Task: estimate the r2SCAN result for a neutral vacancy on the Al sublattice in nickel monoaluminide [R-3m, No. 166] (32-atom supercell under +1.6% (0001) biaxial strain ({111} of the parent cubic lattice)).
Answer: average DOS within approximately ±0.4 eV of the Fermi level 0.504 states/eV per atom

Task: estimate the PBEsol result for the (110) surface of CsI [Fm-3m] (13.5 Å film).
Answer: surface energy γ 0.15 J/m2

Task: estimate the PBEsol result for LaPtIn [P-62m, No. 189].
Answer: average DOS within approximately ±0.2 eV of the Fermi level 0.746 states/eV per atom

Task: estimate the HSE06@PBE result for a neutral Sb-on-Bi antisite defect in Rb$_{2}$Mg$_{2}$SbBi [P4mm, No. 99] (supercell size: 24 atoms).
Answer: calculated widest gap in the density of states around E$_{F}$ 1.401 eV and calculated E$_{gap}$ (HOMO-LUMO) 1.401 eV

Task: estimate the PBE+D3(BJ) result for a neutral vacancy on the Se sublattice (site 3 of 4) in NbMo$_{3}$Se$_{8}$ [Pmm2, No. 25] (supercell size: 24 atoms).
Answer: average DOS within approximately ±0.4 eV of the Fermi level 0.383 states/eV per atom

Q: What does LDA give for a (110) slab of CoAgAl$_{2}$ [P4/mmm, No. 123] (t$_{film}$ = 8.2 Å)?
A: The net magnetization is 0.00 Bohr magnetons per atom.

Task: estimate the WC result for NaH$_{2}$AlCO$_{5}$ [Imma, No. 74].
Answer: calculated widest gap in the density of states around E$_{F}$ 5.185 eV and calculated E$_{gap}$ (HOMO-LUMO) 5.185 eV

Task: estimate the PBEsol result for a F substitutional on O in rock-salt magnesia (1 of 16 replaced) (remark: doubtful).
Answer: total spin magnetic moment of the cell 0.337 μ_B and maximum site-projected spin moment 0.006 μ_B

Q: What does PBE give for a neutral vacancy on the C sublattice in Si$_{2}$CGe [P-4m2, No. 115] (biaxially strained by -1% in the (001) plane (ordered-cell indices), supercell of 32 atoms, chemical potentials of the pure elements) (remark: doubtful)?
A: The E$_{form}$ is 0.38 eV.

Q: What does r2SCAN give for a (110) slab of ZrOs [Pm-3m, No. 221] (t$_{film}$ = 7.0 Å)?
A: The electron work function is 4.49 eV.

Task: estimate the PBE result for Cs$_{2}$ZrPAs [Immm, No. 71].
Answer: average DOS within approximately ±0.2 eV of the Fermi level 1.144 states/eV per atom

Task: estimate the PBE+D3(BJ) result for Hf$_{2}$ZrSe$_{3}$Te$_{3}$ [P3m1, No. 156].
Answer: ΔH$_{f}$ -1.09 eV per atom